Computed values

Calculations on a sulfur monovacancy in monoclinic barium hexathiohypodiphosphate in P2_1/c (4e site at (0.31, 0.53, 0.25), most favorable growth conditions for the defect) with r2SCAN+rVV10 with HSE06 band edges (remark: further charges may be stable) yield a formation energy (charge +2, Fermi level at VBM) of -0.63 eV, a formation energy (charge +1, Fermi level at VBM) of -0.28 eV and a formation energy (charge 0, Fermi level at VBM) of 0.58 eV. With r2SCAN+rVV10 with HSE06 band edges, we obtain for carbon replacing oxygen in orthorhombic germanium monoxide in Pca2_1 (remark: further charges may be stable) a no. of unpaired e⁻ (charge -1) of 1 and a no. of unpaired e⁻ (charge -2) of 0.00. With r²SCAN, we obtain for the (110) surface of CaSn in Cmcm (ending in Ca over Sn) a scalar surface stress ½ Tr f (positive if tensile) of 0.1 N/m. With HSE06, we obtain for the (001) surface of CsAlBr4 in Pnma (ending in Br over Br and CsBr2, from the bulk band edges) an E_vac − E_CBM of 2.44 eV. With r²SCAN, we obtain for a (10-1)-oriented surface of monoclinic TiTa5C3 in C2/m (terminated by TiTa2 over Ta6C6) an E_surf of 2.88 J/m^2. With r²SCAN, we obtain for a (100)-oriented surface of tetragonal Ba2Ir3PdSb4 in P-4m2 (terminated by BaIrPdSb2 over BaIr2Sb2) a workfunction of 3.71 eV. With HSE06, we obtain for an aluminum–tellurium defect pair (Al_Si–Te_Si) in silicon-I a spin magnetic moment in the +1 charge state of 0 μ_B and a spin magnetic moment in the 0 charge state of 1 μ_B. Calculations on chromium replacing zinc in monoclinic Ba2ZnO3 in C2/c (growth conditions most conducive to defect formation) with r2SCAN with HSE06 band edges yield a formation energy (charge -2, Fermi level at VBM) of 9.24 eV. Calculations on interstitial Ti in TiSn7O16 in Immm with r2SCAN with HSE06 band edges (remark: further charges may be stable) yield a luminescence band width at 300 K for capture of a hole by the defect with charge +3 of 0.67 eV. With r2SCAN with HSE06 band edges, we obtain for chromium replacing indium in trigonal Bi2In4S9 in P-3c1 (Wyckoff position 4d (1/3, 2/3, 0.02)) (remark: further charges may be stable) a no. of unpaired e⁻ (charge 0) of 3 and a no. of unpaired e⁻ (charge -1) of 4. Calculations on the (101) surface of D022 VNi3 in I4/mmm (ending in Ni over Ni and V) with r²SCAN yield a workfunction of 4.57 eV. Calculations on Ca on Y's site next to a vacancy of O in cubic Y2O3 in Ia-3 with r²SCAN yield a (+/0) thermodynamic transition level above the valence band edge of 2.68 eV and a (0/−) thermodynamic transition level above the valence band edge of 3.91 eV. Calculations on C on O's site next to Y on Zr's site in monoclinic ZrO2 in P21/c with HSE06 yield a metastable (4+/3+) thermodynamic transition level above the valence band edge of 1.89 eV, a metastable (4+/3+) thermodynamic transition level below the conduction band edge of 3.32 eV, a metastable (2+/+) thermodynamic transition level above the valence band edge of 3.31 eV, a metastable (2+/+) thermodynamic transition level below the conduction band edge of 1.89 eV, a metastable (+/0) thermodynamic transition level above the valence band edge of 3.03 eV and a metastable (+/0) thermodynamic transition level below the conduction band edge of 2.17 eV. Calculations on a (01-12)-oriented surface of rhombohedral ScInO3 in R-3 (terminated by 2 O over ScIn) with r²SCAN yield a change in distance of the outermost O atoms from the slab midplane on relaxation of -0.07 Å. Calculations on antimony replacing selenium in monoclinic RuAsSe in P2_1 (site 2a: 0.35 0.88 0.88) with HSE06 (remark: further charges may be stable) yield a (0/−) thermodynamic transition level above the valence band edge of 0.30 eV and a (0/−) thermodynamic transition level below the conduction band edge of 1.39 eV. With r²SCAN, we obtain for a (100)-oriented surface of orthorhombic ZrVP in Pnma (terminated by Zr over V) an E_surf of 2.95 J/m^2. With r2SCAN with HSE06 band edges, we obtain for a silicon monovacancy in 27R-silicon carbide (site 3a: 0 0 0.44) an emission FWHM at 300 K for electron capture in charge state +2 of 0.43 eV. Calculations on the calcium self-interstitial in orthorhombic CaSc2S4 in Pnma with HSE06 (remark: further charges may be stable) yield a (2+/+) thermodynamic transition level above the valence band edge of 2.17 eV, a (2+/+) thermodynamic transition level below the conduction band edge of 0.10 eV, a (+/0) thermodynamic transition level above the valence band edge of 2.24 eV and a (+/0) thermodynamic transition level below the conduction band edge of 0.03 eV. With r²SCAN, we obtain for an electron trapped by its own lattice distortion in chalcopyrite Ga0.5Al0.5N (remark: no self-trapped carrier was found) a self-trapping energy EST of 0.00 eV. Calculations on a (0001)-oriented surface of hexagonal LaCrGe3 in P6_3/mmc (terminated by Cr over LaGe3 and Cr) with r²SCAN yield a workfunction of 3.90 eV. Calculations on an oxygen monovacancy in orthorhombic antimony trioxide in Pccn (Wyckoff position 4c at (0.25, 0.25, 0.02), growth conditions giving the defect its lowest formation energy) with r2SCAN with HSE06 band edges (remark: further charges may be stable) yield a formation energy with the Fermi level at midgap of 0.35 eV. With HSE06, we obtain for a random solid solution of LuNb0.25Ta0.75O4 in C2/c a computed fundamental gap including spin–orbit effects of 5.31 eV. With r2SCAN with HSE06 band edges, we obtain for a sodium monovacancy in rhombohedral NaErS2 in R-3m (growth conditions most conducive to defect formation) (remark: further charges may be stable) a formation energy with the Fermi level at midgap of 0.17 eV. Calculations on Tl2Cu(SeO4)2·6H2O Tutton's salt with r²SCAN yield a site-projected magnetic moment of Cu of 0.75 μ_B. Calculations on Pd vacancy in Li2PdO2 in Immm (in the growth that favours it most) with r2SCAN with HSE06 band edges (remark: further charges may be stable) yield a formation energy (charge +1, Fermi level at VBM) of 3.10 eV, a formation energy (charge 0, Fermi level at VBM) of 2.17 eV, a formation energy (charge -1, Fermi level at VBM) of 3.09 eV and a formation energy (charge -2, Fermi level at VBM) of 5.01 eV. Calculations on a titanium monovacancy in monoclinic Hf2TiS6 in C2/m with r2SCAN+rVV10 with HSE06 band edges yield a no. of unpaired e⁻ (charge +4) of 0.00, a no. of unpaired e⁻ (charge +3) of 1, a no. of unpaired e⁻ (charge +2) of 0.00, a no. of unpaired e⁻ (charge 0) of 0.00 and a no. of unpaired e⁻ (charge -2) of 0.00. Calculations on Nb on Hf's site next to S on O's site in monoclinic HfO2 in P21/c with HSE06 (remark: some electrons of Nb_Hf–S_O(-2) may be the host's own; a level of Nb_Hf–S_O may be missing) yield an E_bind for EF at the CBM (> 0 is attractive) of 0.64 eV. Calculations on a (111)-oriented surface of orthorhombic dimolybdenum carbide in Pbcn (terminated by Mo over Mo, Mo and 2 C) with r²SCAN yield an E_surf of 2.73 J/m^2. With r²SCAN, we obtain for a (110)-oriented surface of cubic Nb6SbTe in Pm-3 (terminated by half a layer of SbTe over 2 Nb) a workfunction of 4.06 eV. With r²SCAN, we obtain for a (001)-oriented surface of tetragonal BaPdPtSn2 in P4/nmm (terminated by Ba over Pt) a workfunction of 1.81 eV. Calculations on samarium replacing strontium in brownmillerite-type Sr2In2O5 (growth conditions most conducive to defect formation) with r2SCAN with HSE06 band edges yield a formation energy (charge +1, Fermi level at VBM) of -1.55 eV and a formation energy (charge 0, Fermi level at VBM) of 0.73 eV. Calculations on a silver monovacancy in tetragonal LaAgOTe in P4/nmm with DD-RSH-CAM yield a (0/−) thermodynamic transition level above the valence band edge of 0.03 eV and a (0/−) thermodynamic transition level below the conduction band edge of 2.67 eV.